DFT results

Q: What does r²SCAN+rVV10 give for Si_S in free-standing monolayer 2H-WS2 (remark: a lower bound, as the guest's own compounds aren't counted; not checked against measurements)?
A: The formation energy when neutral (W-rich, with Si from diamond-structure Si) is 2.87 eV and the formation energy when neutral (S-rich, with Si from diamond-structure Si) is 4.15 eV.

Q: What does rev-vdW-DF2 give for isolated oxygen adatom on an unsupported 2H-WSe2 monolayer (remark: the same atoms are lower as another defect; not checked against measurements)?
A: The formation energy when neutral (from O2 gas) is 0.37 eV.

Q: What does r²SCAN+rVV10 give for Cr on Mo's site beside O on S's site in free-standing monolayer 2H-MoS2 (remark: not checked against measurements)?
A: The formation energy when neutral (from bcc Cr, O2 gas, bcc Mo and α-S) is -0.16 eV.

Task: estimate the HSE06 result for W_Mo in free-standing monolayer 2H-MoTe2 (remark: not checked against measurements).
Answer: formation energy when neutral (from bcc W and bcc Mo) 0.60 eV